Simulation summary

PBE0-D3(BJ)//ωB97X-D3(BJ) predicts that the gas-phase abstraction Ni(EtCp)2 + F → Ni(cyclo[C(CHCH3)CHCHCHCH])(EtCp) + HF (remark: the same calculation in ωB97M-V missed its lab check on activation energies) has an enthalpic barrier at 298 K from infinitely separated reactants along the doublet reaction path of -180.6 kJ mol⁻¹. PW6B95-D3(BJ)//ωB97X-D3(BJ) predicts that the gas-phase ligand exchange Al(CH3CH(CH3)O)(CH3)2 + SiCl(CH3)3 → Al(CH3)2Cl + Si(CH3)3(OCH(CH3)2) (remark: not checked against measurements) has a singlet TS enthalpy relative to isolated reactants (T = 298 K) of -19.9 kJ mol⁻¹. r²SCAN-D4//ωB97X-D3(BJ) predicts that the gas-phase protolysis Rh(C2H4)2Cp + CH3C(O)OH → Rh(CH3C(O)O)(C2H4)2 + CpH (remark: the same calculation in ωB97M-V missed its lab check on activation energies; part of the path wasn't followed, so the barrier may be higher) has a singlet TS enthalpy relative to isolated reactants (T = 298 K) of 76.5 kJ mol⁻¹. ωB97M-V//ωB97X-D3(BJ) gives the gas-phase protolysis TaH2(NH2)Cp2 + NH3 → TaH(NH2)2Cp2 + H2 (remark: this method missed its lab check on activation energies) a singlet TS enthalpy relative to isolated reactants (T = 298 K) of 122.5 kJ mol⁻¹. PW6B95-D3(BJ)//ωB97X-D3(BJ) gives the homogeneous gas reaction Ta(CH3O)5 + F → Ta(CH3O)4(HCHO) + HF (abstraction by F) (remark: the same calculation in ωB97M-V missed its lab check on activation energies; the saddle lies below the separated products) an enthalpic barrier at 298 K from infinitely separated reactants along the doublet reaction path of -197.7 kJ mol⁻¹. ωB97M-V//ωB97X-D3(BJ) gives the abstraction reaction RuF5 + CH3 → RuF4 + CH3F in the gas phase (remark: this method missed its lab check on activation energies) an activation enthalpy at 298 K (from separated reactants, quintet path) of -36.2 kJ/mol. r²SCAN-D4//ωB97X-D3(BJ) gives the formation of IrH(Me-amd)(CH3)(CO)2 from Ir(Me-amd)(CO)2 and CH4 by gas-phase oxidative addition (Me-amd: N,N'-dimethylacetamidinate) (remark: the same calculation in ωB97M-V missed its lab check on activation energies) a singlet TS enthalpy relative to isolated reactants (T = 298 K) of 140.3 kJ mol⁻¹. PW6B95-D3(BJ)//ωB97X-D3(BJ) gives the gas-phase reaction Hf(MeCp)2(CH3)2 + cyclo[NHSiH2NHSiH2] → Hf(NHSiH2NHSiH2(cyclo[C(CH3)CHCHCHCH]))(MeCp)(CH3)2 (second reactant: a molecular model of a silazane ring of two Si; surface modeled: silicon nitride) (remark: not checked against measurements; a structure keeps a stray imaginary mode; a lower saddle may exist) a singlet TS enthalpy relative to isolated reactants (T = 298 K) of 124.9 kJ mol⁻¹. PW6B95-D3(BJ)//ωB97X-D3(BJ) gives the gas-phase oxidative addition WCp2 + H2S → WHCp2(SH) (remark: the same calculation in ωB97M-V missed its lab check on activation energies; part of the path wasn't followed, so the barrier may be higher; strong spin-orbit coupling is left out) a ΔH‡(298 K) relative to separated reactants on the triplet surface of 20.9 kJ mol⁻¹. PW6B95-D3(BJ)//ωB97X-D3(BJ) gives the gas-phase oxidative addition Pt(CH3)2(cod) + HBr → PtH(CH3)2(cod)Br (cod: 1,5-cyclooctadiene) (remark: the same calculation in ωB97M-V missed its lab check on activation energies) a singlet TS enthalpy relative to isolated reactants (T = 298 K) of 67.8 kJ mol⁻¹. r²SCAN-D4//ωB97X-D3(BJ) predicts that the gas-phase addition W((CH3)3CN)2(N(CH3)2)2 + SiH2Cl2 → W(SiH2ClNC(CH3)3)((CH3)3CN)(N(CH3)2)2Cl (remark: not checked against measurements) has a singlet TS enthalpy relative to isolated reactants (T = 298 K) of 25.0 kJ mol⁻¹. PBE0-D3(BJ)//ωB97X-D3(BJ) predicts that the gas-phase protolysis MoH2(EtCp)2 + HCOOH → MoH2(EtCp)(HCOO) + EtCpH (EtCpH: 1-ethylcyclopentadiene) (remark: the same calculation in ωB97M-V missed its lab check on activation energies; the saddle lies below the separated products) has a singlet TS enthalpy relative to isolated reactants (T = 298 K) of 126.7 kJ mol⁻¹. ωB97M-V//ωB97X-D3(BJ) gives the ligand-exchange pathway from CoCl2 + Si2H6 to CoHCl + SiH3SiH2Cl in the gas phase (remark: not checked against measurements; the saddle lies below the separated products) a H(TS) − H(separated reactants) at 298 K on the quartet path of 55.1 kJ mol⁻¹. PBE0-D3(BJ)//ωB97X-D3(BJ) predicts that the gas-phase abstraction Ru(MeCp)2 + CH3 → Ru(cyclo[C(CH2)CHCHCHCH])(MeCp) + CH4 (remark: the same calculation in ωB97M-V missed its lab check on activation energies) has an enthalpic barrier at 298 K from infinitely separated reactants along the doublet reaction path of 26.0 kJ mol⁻¹. PBE0-D3(BJ)//ωB97X-D3(BJ) gives the gas-phase reaction of NbI5 with (CH3)2NNH2 to form Nb(CH3N(CH3)NH)I4 by proton transfer and HI elimination (remark: the same calculation in ωB97M-V missed its lab check on activation energies; part of the path wasn't followed, so the barrier may be higher) a singlet TS enthalpy relative to isolated reactants (T = 298 K) of -14.4 kJ mol⁻¹. PBE0-D3(BJ)//ωB97X-D3(BJ) gives the gas-phase abstraction SiH(CH3)3 + NH2 → SiH(CH2)(CH3)2 + NH3 (remark: the same calculation in ωB97M-V missed its lab check on activation energies) an enthalpic barrier at 298 K from infinitely separated reactants along the doublet reaction path of 17.0 kJ mol⁻¹. PW6B95-D3(BJ)//ωB97X-D3(BJ) predicts that the gas-phase oxidative addition Mo(CH2CHCH2)Cp(CO) + CH4 → MoH(CH2CHCH2)(CH3)Cp(CO) (remark: the same calculation in ωB97M-V missed its lab check on activation energies) has a singlet TS enthalpy relative to isolated reactants (T = 298 K) of 42.1 kJ mol⁻¹. r²SCAN-D4//ωB97X-D3(BJ) predicts that the gas-phase conversion of MoOCl3I to MoOCl2I2 via protonolysis by HI with release of HCl (remark: the same calculation in ωB97M-V missed its lab check on activation energies) has a singlet TS enthalpy relative to isolated reactants (T = 298 K) of 37.0 kJ mol⁻¹. r²SCAN-D4//ωB97X-D3(BJ) gives the gas-phase protolysis Rh(CH2CHCHCH2)Cp + PH3 → Rh(CH2CHCHCH2)(PH2) + CpH (remark: the same calculation in ωB97M-V missed its lab check on activation energies; the saddle lies below the separated products) a singlet TS enthalpy relative to isolated reactants (T = 298 K) of 89.7 kJ mol⁻¹. PW6B95-D3(BJ)//ωB97X-D3(BJ) gives the gas-phase abstraction MoO2(acac)2 + CH3 → MoO2(CH3C(O)CHC(CH2)O)(acac) + CH4 (acac: acetylacetonate) (remark: the same calculation in ωB97M-V missed its lab check on activation energies) an enthalpic barrier at 298 K from infinitely separated reactants along the doublet reaction path of 22.9 kJ mol⁻¹. PW6B95-D3(BJ)//ωB97X-D3(BJ) predicts that the gas-phase protolysis Pt(MeCp)(CH3)2(NH2) + NH3 → Pt(MeCp)(CH3)(NH2)2 + CH4 (remark: the same calculation in ωB97M-V missed its lab check on activation energies) has a singlet TS enthalpy relative to isolated reactants (T = 298 K) of 180.8 kJ mol⁻¹. ωB97M-V//ωB97X-D3(BJ) predicts that the gas-phase conversion of Al(CH3O)(CH3)2 to Al(CH3O)2(CH3) via protonolysis by CH3OH with release of CH4 (remark: this method missed its lab check on activation energies) has a singlet TS enthalpy relative to isolated reactants (T = 298 K) of -14.5 kJ mol⁻¹. PW6B95-D3(BJ)//ωB97X-D3(BJ) gives the gas-phase insertion TiCpCl3 + SiF2 → Ti(SiClF2)CpCl2 (remark: the same calculation in ωB97M-V missed its lab check on activation energies) a singlet TS enthalpy relative to isolated reactants (T = 298 K) of -8.7 kJ mol⁻¹. ωB97M-V//ωB97X-D3(BJ) predicts that the gas-phase conversion of BCl(NH2)2 to B(NH2)3 via protonolysis by NH3 with release of HCl (remark: this method missed its lab check on activation energies) has a singlet TS enthalpy relative to isolated reactants (T = 298 K) of 40.8 kJ mol⁻¹. PBE0-D3(BJ)//ωB97X-D3(BJ) gives the gas-phase ligand exchange GeH4 + AlI3 → GeH3I + AlHI2 (remark: not checked against measurements) a singlet TS enthalpy relative to isolated reactants (T = 298 K) of 70.5 kJ mol⁻¹. ωB97M-V//ωB97X-D3(BJ) predicts that the vapor-phase conversion of MoBr4 into MoH(CH3O)Br4 via CH3OH oxidative addition (remark: this method missed its lab check on activation energies; spin-contaminated) has a singlet TS enthalpy relative to isolated reactants (T = 298 K) of 210.4 kJ mol⁻¹. CCSD(T)//ωB97X-D3(BJ) gives the gas-phase conversion of TaBr2F3 to TaBrF4 via protonolysis by HF with release of HBr (remark: the same calculation in ωB97M-V missed its lab check on activation energies; its basis overbinds saddles with such heavy atoms, so the barrier is probably too low) a singlet TS enthalpy relative to isolated reactants (T = 298 K) of -12.0 kJ mol⁻¹. PW6B95-D3(BJ)//ωB97X-D3(BJ) gives the gas-phase conversion of Ta(CH3)3Cl2 to Ta(CH3)2BrCl2 via protonolysis by HBr with release of CH4 (remark: the same calculation in ωB97M-V missed its lab check on activation energies) a singlet TS enthalpy relative to isolated reactants (T = 298 K) of 23.4 kJ mol⁻¹. r²SCAN-D4//ωB97X-D3(BJ) predicts that the ligand-exchange pathway from GeCl4 + BBr3 to GeBrCl3 + BBr2Cl in the gas phase (remark: not checked against measurements) has a singlet TS enthalpy relative to isolated reactants (T = 298 K) of 100.5 kJ mol⁻¹. ωB97M-V//ωB97X-D3(BJ) gives the gas-phase conversion of Ga(C2H5)3 to Ga(C2H5)2(CH3S) via protonolysis by CH3SH with release of C2H6 (remark: this method missed its lab check on activation energies) a singlet TS enthalpy relative to isolated reactants (T = 298 K) of 37.7 kJ mol⁻¹. ωB97M-V//ωB97X-D3(BJ) predicts that the gas-phase oxidative addition Cu(hfac) + SiH2Cl2 → Cu(SiH2Cl)(hfac)Cl (hfac: hexafluoroacetylacetonate) (remark: this method missed its lab check on activation energies) has a ΔH‡(298 K) relative to separated reactants on the triplet surface of 195.2 kJ mol⁻¹. r²SCAN-D4//ωB97X-D3(BJ) gives the gas-phase conversion of Rh(CH3O)2Cl to Rh(CH3O)3 via protonolysis by CH3OH with release of HCl (remark: the same calculation in ωB97M-V missed its lab check on activation energies; the saddle lies below the separated products) a singlet TS enthalpy relative to isolated reactants (T = 298 K) of 34.4 kJ mol⁻¹.